{"formula": "rocksalt lanthanum monophosphide", "sg": "Fm-3m", "case": "Zr-for-La substitution", "xc": "r²SCAN+rVV10 with HSE06 band edges", "(0/+1) CTL above the VBM [eV]": 0.12, "(0/+1) CTL below the CBM [eV]": 0.00}
{"formula": "monoclinic Bi₂O₄Sr", "sg": "C2/m", "case": "neutral vacancy on the Bi sublattice, under Bi-rich conditions, 4i site with fractional coordinates 0.1, 0, 0.81", "xc": "r²SCAN+rVV10", "unrelaxed defect formation energy [eV]": 7.89, "net magnetic moment change Δμ [μB]": 1}
{"formula": "tetragonal barium calcium tungsten oxide (Ba₂CaWO₆)", "sg": "I4/m", "case": "F-for-O substitution, 8h position, fractional coordinates 0.24, 0.3, 0", "xc": "r²SCAN with HSE06 band edges", "remark": "further charges may be stable", "number of unpaired electrons in the +1 charge state": 0.00, "number of unpaired electrons in the 0 charge state": 1}
{"formula": "SrIrSi", "sg": "P4/nmm", "xc": "r²SCAN+rVV10", "density of states at the Fermi energy including spin-orbit interaction [per eV per atom]": 0.43}
{"formula": "ZrCu", "sg": "P21/m", "case": "(010) surface, ending in ZrCu over ZrCu", "xc": "r2SCAN", "surface formation energy [J/m^2]": 1.87}
{"formula": "monoclinic MnMoO₆Sr₂", "case": "(001)-oriented surface, top layer O, then 2 Sr, from the bulk band edges", "xc": "HSE06", "EA [eV]": 1.52}
{"formula": "monoclinic Cu₃GaIn₂Se₆", "sg": "C2", "case": "vacancy on the Ga sublattice, defect formation energy minimized over growth conditions", "xc": "r²SCAN with HSE06 band edges", "energy of formation for net charge -1 with the electron chemical potential at the VBM [eV]": 2.55, "energy of formation for net charge -2 with the electron chemical potential at the VBM [eV]": 2.89, "energy of formation for net charge -3 with the electron chemical potential at the VBM [eV]": 3.49}
{"formula": "ceria (ceric oxide)", "case": "interstitial Ce, defect formation energy minimized over growth conditions", "xc": "r²SCAN with HSE06 band edges", "remark": "further charges may be stable", "energy of formation for net charge +4 with the electron chemical potential at the VBM [eV]": -5.16, "energy of formation for net charge +3 with the electron chemical potential at the VBM [eV]": -2.85, "energy of formation for net charge +2 with the electron chemical potential at the VBM [eV]": -0.44}
{"formula": "4H-carborundum", "case": "N-Si pair (N_C–Si_C)", "xc": "HSE06", "E_bind (p-type limit, E_F = E_v, positive means attraction) [eV]": -0.26, "E_bind (E_F = E_v + E_g/2, positive means attraction) [eV]": 0.04, "E_bind (n-type limit, E_F = E_c, positive means attraction) [eV]": 0.11, "E_bind (neutral defects, positive means attraction) [eV]": 0.04}
{"formula": "tetragonal Al₂GeSe", "sg": "I-42d", "case": "(101)-oriented surface, top layer a half-occupied layer of Al, then Ge, from the bulk band edges", "xc": "r2SCAN", "ionization energy [eV]": 5.19}
{"formula": "zinc telluride (ZnTe)", "case": "Cr diffusing interstitially, 1+ charge state, unpaired electrons: 5", "xc": "r2SCAN", "remark": "this method missed its lab check", "migration energy E_m for 3D transport [eV]": 0.31}
{"formula": "tetragonal uranium diarsenide (UAs₂)", "sg": "P4/nmm", "case": "(001)-oriented surface, top layer As, then U", "xc": "r2SCAN", "Δz of surface As (positive away from the slab center) [Å]": 0.08}